First-principles data

Formula, Space group, System, Method, Remark, Result
amorphous Nb2O5, -, "reaction Nb-O + HCl → Nb-Cl + H-O of one molecule with one Nb-O bond, at one 2.09 Å bond picked for a low transition state, with the attacked Nb bonded to 5 O, and the leaving O to 2 Nb at an angle of 127° to the bond", r2SCAN on r2SCAN+rVV10 geometries, the same calculation in r2SCAN+rVV10 missed its lab check on reaction energies; a learned potential made the glass; other bonds change too; the search is unsure in glasses with a metal; the molecule falls apart with no barrier; the attacked bond doesn't fully break, reaction energy relative to the gas-phase molecule and the pristine glass (negative = exothermic) -0.85 eV
InGaZnO4, P2/m, "N on O's site next to Sn on Ga's site, with its cations ordered, on the O site with 2 Ga + 2 Zn neighbours at a mean 2.03 Å, net spin 1 μB at charge +1 and 0 μB at charge 0, in a metastable form at charge 0", r2SCAN meta-GGA, such values missed their lab check, Franck–Condon relaxation energy in charge state +1 after a vertical transition from charge state 0 0.66 eV; Huang–Rhys S of the final charge state +1 after a vertical transition at the geometry of charge state 0 21; effective vibrational quantum ħΩ at charge +1 along the generalized coordinate Q between charge states +1 and 0 23 meV; Franck–Condon relaxation energy in charge state 0 after a vertical transition from charge state +1 0.94 eV; Huang–Rhys S of the final charge state 0 after a vertical transition at the geometry of charge state +1 27; effective vibrational quantum ħΩ at charge 0 along the generalized coordinate Q between charge states +1 and 0 29 meV
otherwise H-covered Si(110), -, "band of the antisymmetric deformation of SiH3 bonded to Ge (mixed with the antisymmetric deformation of SiH3 bonded to Si; 2 modes per cell) at the reacting site after the step Si2H6(g) → SiH3* + SiH3* (at two bonded surface atoms (bare Si and bare Ge)), 1.3 nm² cell", rev-vdW-DF2, not checked against measurements; the product may have lower forms, infrared intensity per cell for polarization perpendicular to the surface 4.0 km/mol
4H-SiC(0001) surface with each topmost Si atom terminated by one H, -, "band of the rock of CH3 bonded to N (mixed with the antisymmetric N-C stretch of CH3 bonded to N; the 2nd highest in wavenumber of 3 such; 4 modes per cell) at the reacting site after the step Si-H* + Hf(NMe2)4 → Si-Hf(NMe2)3* + HNMe2, cell covering 1.0 square nanometres", r2SCAN+rVV10, the product may have lower forms, fraction of the band's vibrational character from the assigned motion 62 %
gallium antimonide, "F-43m, No. 216", "uniaxial deformation normal to the (111) planes, Poisson effect suppressed", r2SCAN meta-GGA, -, length of the most stretched Ga–Sb bond at 15% tensile strain 3.039 Å; length of the most stretched Ga–Sb bond at 18% tensile strain 3.169 Å
wurtzite GaN, P63mc, "Fe on Ga's site next to Zn on Ga's site, charge 0, spin 2, about C1 symmetry, nucleus: Ga with 4 N at 1.94 to 1.96 Å, 3.2 Å from the atom with the most spin", PBEsol on HSE06 geometries, the isotropic part lacks core polarization, ⁶⁹Ga isotropic hyperfine coupling 22.2 MHz; axial hyperfine coupling constant b of ⁶⁹Ga (with A∥ = a + 2b) 2.31 MHz
adsorbed SiCl4 on the Ni-terminated δ-phase Ni2Si(100) slab (lattice parameters b < a < c) with a preadsorbed PF3 coverage of 2.9 nm⁻², -, 1.05 nm² of surface per periodic cell, rev-vdW-DF2, -, net atoms-in-molecules (AIM) charge of the adsorbate 0.04 e; adsorbate-induced work function change -0.46 eV; upper end of the adsorbate's harmonic vibrational spectrum 605 cm⁻¹
SiO2 on a Si(001) substrate (model #3), -, "Si dangling bond (backed by three Si, a centre of the Pb family) near the interface, 0.9 Å into the Si from interface 1, total charge 0, reaction: Si-H + HF → Si-F + H2", RPBE, one path at one site in one model; not checked against measurements, energy barrier from the initial state to the transition state 1.40 eV